manganese disulphide, substitutional arsenic on the sulfur site in a sheet, 1 of 24 replaced
functional: r2SCAN+rVV10
remark: doubtful
work function: 6.0 eV

Ag2Al intermetallic (space group No. 15), (110) slab, film thickness 8.2 Å
functional: vdW-DF2
remark: doubtful: a label or description may not fit the structure that was computed
work function: 4.2 eV

VMn2As (space group Fm-3m), (110) surface, 8.0 Å film
functional: DFT (PBEsol)
remark: doubtful
work function: 4.5 eV

ordered Mg1.5Zn1.5Ga (space group No. 63), (010) slab, film thickness 10.2 Å
functional: N12
work function: 3.5 eV

Ca2Cu3O5 (calcium copper oxide) (space group No. 65), (100) slab, film thickness 7.7 Å
functional: HSE06 hybrid DFT
work function: 4.8 eV

Co7Ge3 (cobalt germanide) (space group No. 12), (100) slab, film thickness 12.0 Å
functional: HSE06 hybrid DFT
remark: doubtful
work function: 4.6 eV

NiGeP3 (space group No. 9), (010) slab, film thickness 5.3 Å
functional: r2SCAN meta-GGA
work function: 4.6 eV

Zr2Ni2Au (space group P4/mbm), (100) surface, 10.4 Å film
functional: r2SCAN meta-GGA
work function: 3.6 eV

YScTe (yttrium scandium telluride) (space group No. 129), (100) slab, film thickness 10.5 Å
functional: r2SCAN+SOC
work function: 3.3 eV

inverse Heusler Mn2CoSb, (110) slab, film thickness 4.2 Å
functional: HSE06 hybrid DFT
work function: 3.9 eV

Mg4IrPdIn2 (space group P-6m2), (11-20) surface, 4.6 Å film
functional: DFT-LDA
work function: 3.6 eV

zirconium monogermanide (space group No. 63), (010) slab, film thickness 15.1 Å
functional: r2SCAN meta-GGA
work function: 3.4 eV

Y2Pt2In3 intermetallic (space group No. 12), (100) slab, film thickness 9.5 Å
functional: DFT (PBEsol)
work function: 3.8 eV

Sc4AuGa3 intermetallic (space group No. 123), (110) slab, film thickness 7.1 Å
functional: HSE06 hybrid DFT
work function: 4.0 eV

Pd2Al intermetallic (space group No. 139), (001) slab, film thickness 14.8 Å
functional: HISS
work function: 4.8 eV

Ni2AgCu5 (space group Pmm2), (110) surface, 4.2 Å film
functional: DFT (PBEsol)
work function: 5.0 eV

full-Heusler HfNi2Sn (space group Fm-3m), (110) surface, 8.8 Å film
functional: r2SCAN meta-GGA
work function: 4.2 eV

Ni3InAl2 intermetallic (space group No. 123), (110) slab, film thickness 8.3 Å
functional: DFT-LDA
work function: 4.8 eV

Ti2CrZn intermetallic (space group No. 123), (110) slab, film thickness 4.3 Å
functional: DFT (PBEsol)
work function: 4.3 eV

VMo2 intermetallic (space group No. 63), (010) slab, film thickness 13.0 Å
functional: HSE06 hybrid DFT
work function: 4.6 eV

ScTi2N2 (scandium titanium nitride) (space group No. 71), (010) slab, film thickness 4.1 Å
functional: DFT-LDA
work function: 3.3 eV

IrCu, (110) film, about 8 Å thick ({110} on the underlying tetragonal axes)
functional: HSE06 hybrid DFT
work function: 5.1 eV

Sr2Au3Ga6 (space group P-62m), (10-10) surface, 13.6 Å film
functional: r2SCAN+rVV10
work function: 3.5 eV

trinickel aluminide (space group No. 59), (100) slab, film thickness 8.1 Å
functional: SCAN+rVV10
work function: 5.1 eV